Simulation summary

crystal & system & method & remark & result \\
\hline
clean (100) surface of TiN & MoO2Cl2 adsorbed on a full inhibitor layer of butylsilane (bound by SiH3(nBu) → SiC4H11* + ½ H2; 5.6 per nm²), 1.78 nm² cell & r2SCAN+rVV10 & it binds more strongly between the inhibitors & shortest distance from the molecule's Mo to an inhibitor's H 2.97 Å; height of the precursor's Mo above the undisturbed layer's top heavy atom 3.1 Å; net Bader charge of the adsorbed molecule -0.12 e \\
amorphous HfO$_2$ film surface with an areal OH density of 6.7/nm² & reaction [C4H9S]* + GaMe3 → Me* + [C4H9S]GaMe2 (GaMe3 = trimethylgallium) at a full inhibitor layer of butanethiol (bound by BuSH + OH* → C4H9S* + H2O; 3.3 per nm²), 1.19 nm² cell & HSE06-D3(BJ)//r2SCAN+rVV10 & not checked against measurements; one patch of a glass that a learned potential made & reaction energy (from the separated reactants to the separated products) 0.90 eV \\
amorphous Al$_2$O$_3$ with 7.2 × 10¹⁴ F atoms/cm² & reaction Ru(dmbd)(CO)3 → Ru(dmbd)(CO)2* + CO (Ru(dmbd)(CO)3 = tricarbonyl(2,3-dimethylbutadiene)ruthenium), 1.11 nm² cell & HSE06-D3(BJ)//r2SCAN+rVV10 & not checked against measurements; one patch of a glass that a learned potential made; the slab has a lower form & reaction energy (from the separated reactants to the adsorbed products) 0.19 eV; reaction energy (from the separated reactants to the separated products) 0.38 eV; desorption energy of the gaseous product 0.19 eV \\
silicon (100)-(2×1) surface in which every dimer carries one NH$_2$ group and one hydrogen atom (NH$_2$ always on the same side of the row) & tricarbonyl(trimethylenemethane)ruthenium adsorbed, 1.18 nm² cell & r2SCAN+rVV10 & not checked against measurements & molecular adsorption energy (negative if bound) -0.50 eV \\
W(110) (clean surface) & HfCl4 adsorbed on a full inhibitor layer of benzenethiol (bound by PhSH → C6H5S* + ½ H2; 2.0 per nm²), 1.48 nm² cell, gas at 10 Pa & transition-state theory on optB88-vdW//r2SCAN+rVV10 & not checked against measurements; with estimated vibrations & log10 of the equilibrium fractional coverage by the intact molecule, ignoring reactions (250 °C) -7.3 \\
bare Ru(0001) & reaction AlH3(NMe3) → AlH2(NMe3)* + H* (AlH3(NMe3) = trihydrido(trimethylamine)aluminium) at a full inhibitor layer of (dimethylamino)trimethylsilane (bound by SiMe3(NMe2) → SiC5H14N* + ½ H2; 1.9 per nm²), less one molecule per cell,, 1.57 nm² cell & r2SCAN+rVV10 & not checked against measurements & reaction energy (from the separated reactants to the adsorbed products) -4.15 eV \\
a-MoO$_3$ with 4.1 OH/nm² (Mo native oxide model) & reaction C4H12NOSi* + H2 → C4H13NOSi + H* at a full inhibitor layer of bis(dimethylamino)dimethylsilane (bound by SiMe2(NMe2)2 + H* → SiC4H12N* + C2H7N; 2.0 per nm²), 1.46 nm² cell & optB88-vdW//r2SCAN+rVV10 & r2SCAN+rVV10 missed its lab check on layers' densities and losses; one patch of a glass that a learned potential made & activation barrier (from the adsorbed state) 2.11 eV; transition-state energy (relative to the separated reactants) 1.92 eV; reaction energy (from the separated reactants to the adsorbed products) 0.64 eV; reaction energy (from the separated reactants to the separated products) 2.36 eV; desorption energy of the gaseous product 1.72 eV \\
amorphous SiO$_2$ film surface with an areal OH density of 4.1/nm² & bis(N,N'-diisopropylacetamidinato)cobalt adsorbed on a full inhibitor layer of (dimethylamino)trimethylsilane (bound by SiMe3(NMe2) + H* → SiC3H9* + C2H7N; 2.8 per nm²), less one molecule per cell,, 1.45 nm² cell & transition-state theory on ωB97M-V//r2SCAN+rVV10 & not checked against measurements; one patch of a glass that a learned potential made; the slab has a lower form; with estimated vibrations & log10 of the rate constant of molecular desorption in s⁻¹ (150 °C) 10.2; log10 of the rate constant of molecular desorption in s⁻¹ (250 °C) 12.1 \\
amorphous WO3 with 4.1 OH per nm² (a model of tungsten's native oxide), carrying the product of O-H* + Ru(EtCp)(NC4H4) → O-Ru(EtCp)* + pyrrole & reaction Ru(EtCp)* + H2 → RuH* + EtCpH, 1.46 nm² cell, gas at 10 Pa & transition-state theory on rev-vdW-DF2//r2SCAN+rVV10 & not checked against measurements; a lower path may exist; includes a rearrangement of the surface; one patch of a glass that a learned potential made; the reference surface relaxed to a lower form; with estimated vibrations & Arrhenius activation energy of the reaction from the adsorbed state (250 °C) 1.37 eV; log10 of the rate constant of the reaction from the adsorbed state in s⁻¹ (250 °C) -0.1; log10 of the forward rate per site in s⁻¹, ignoring the reverse reaction (250 °C) -7.1 \\
Cu(111) (clean surface) & reaction Ta(NtBu)(NMe2)3 → C10H26N4Ta* + H* (by C-H scission; Ta(NtBu)(NMe2)3 = (tert-butylimido)tris(dimethylamido)tantalum) at a full inhibitor layer of butanethiol (bound by BuSH → C4H9S* + ½ H2; 6.1 per nm²), less one molecule per cell,, 1.48 nm² cell & r2SCAN+rVV10 & not checked against measurements; a surface atom is drawn up, over an unknown barrier; an unconfirmed saddle; its electronic state is in doubt & transition-state energy (relative to the separated reactants) 2.41 eV; activation barrier (from the adsorbed state) 3.07 eV; shift of the transition-state energy by the inhibitor (inhibited less uninhibited surface, each at its best site) 3.42 eV \\
bare Co(0001) & reaction CCTBA → Co2(CO)5(C6H10)* + CO* (CCTBA = dicobalt hexacarbonyl tert-butylacetylene), 1.47 nm² cell, gas at 10 Pa & transition-state theory on rev-vdW-DF2//r2SCAN+rVV10 & this method missed its lab check on sticking probabilities; from a constrained structure, not a true saddle; the product can fall back, so it assumes a further step that takes 1 s; with estimated vibrations & log10 of the net rate per site in s⁻¹, ignoring competing reactions (150 °C) -1.5; log10 of the net rate per site in s⁻¹, ignoring competing reactions (250 °C) -1.0; log10 of the net rate per site in s⁻¹, ignoring competing reactions (350 °C) -0.6; log10 of the net rate per site in s⁻¹, ignoring competing reactions (450 °C) -0.3 \\
native oxide of Co metal (wurtzite CoO(0001) model, 5.7 bridging OH groups per nm²) & reaction O-[C3H9Si]* + Hf(NMe2)4 → O-Hf(NMe2)3* + [C3H9Si]NMe2 (Hf(NMe2)4 = tetrakis(dimethylamido)hafnium) at a full inhibitor layer of (dimethylamino)trimethylsilane (bound by SiMe3(NMe2) + H* → SiC3H9* + C2H7N; 2.8 per nm²), less one molecule per cell,, 1.40 nm² cell & optB88-vdW//r2SCAN+rVV10 & not checked against measurements; this method nearly closes the oxide's gap & transition-state energy (relative to the separated reactants) 0.11 eV; activation barrier (from the adsorbed state) 0.77 eV; reaction energy (from the separated reactants to the adsorbed products) -0.48 eV; reaction energy (from the separated reactants to the separated products) -0.85 eV \\
uncovered Ru(0001) versus uncovered amorphous HfO$_2$ & initial uptake of bis(cyclopentadienyl)ruthenium with no inhibitor, precursor at 10 Pa & transition-state theory on r2SCAN+rVV10 (no better than guessing on published processes) & this method missed its lab check on sticking probabilities; first steps on ideal surfaces, not a film's selectivity; one patch of a glass that a learned potential made; this approach missed its lab check on selectivity; uptake on Ru(0001) may be too high; uptake on bare HfO2 is rough & log10 of the uptake rate on Ru(0001) over that on bare HfO2 (250 °C) 10.1 \\
hydroxylated rutile SnO2(110), with 4.7 terminal OH and 4.7 bridging OH per nm² & reaction Ru(tmm)(CO)3 → Ru(tmm)(CO)2* + CO (Ru(tmm)(CO)3 = tricarbonyl(trimethylenemethane)ruthenium) at a full inhibitor layer of (dimethylamino)trimethylsilane (bound by SiMe3(NMe2) + H* → SiC3H9* + C2H7N; 2.3 per nm²), less one molecule per cell,, 1.29 nm² cell & optB88-vdW//r2SCAN+rVV10 & not checked against measurements; an unconfirmed saddle; sensitive to the slab's thickness & transition-state energy (relative to the separated reactants) 0.76 eV; activation barrier (from the adsorbed state) 1.64 eV; shift of the transition-state energy by the inhibitor (inhibited less uninhibited surface, each at its best site) -0.12 eV \\
amorphous Si3N4 with 4.3 NH2 and 4.3 NH per nm² & bis(ethylcyclopentadienyl)ruthenium adsorbed on a full inhibitor layer of (3-aminopropyl)triethoxysilane (bound by APTES → SiC9H22NO3* + H*; 1.7 per nm²), less one molecule per cell,, 1.16 nm² cell & transition-state theory on r2SCAN+rVV10 & not checked against measurements; one patch of a glass that a learned potential made; the slab has a lower form; with estimated vibrations & Arrhenius activation energy of molecular desorption (250 °C) 1.09 eV; log10 of the prefactor of molecular desorption in s⁻¹ (250 °C) 18.2; log10 of the rate constant of molecular desorption in s⁻¹ (150 °C) 5.3; log10 of the rate constant of molecular desorption in s⁻¹ (250 °C) 7.8; log10 of the rate constant of molecular desorption in s⁻¹ (350 °C) 9.4 \\
amorphous InGaZnO4 with 6.9 OH per nm² & reaction O-H* + MoF6 → O-MoF5* + HF (with that O pulled off the surface in the product's settled form), 1.16 nm² cell, gas at 10 Pa & transition-state theory on optB88-vdW//r2SCAN+rVV10 & r2SCAN+rVV10 missed its lab check on sticking probabilities; a lower, reacted state exists; includes a rearrangement of the surface; one patch of a glass that a learned potential made; other bonds change too; the slab has a lower form; with estimated vibrations & Arrhenius activation energy of the reaction from the adsorbed state (250 °C) 0.94 eV; log10 of the rate constant of the reaction from the adsorbed state in s⁻¹ (250 °C) 4.4 \\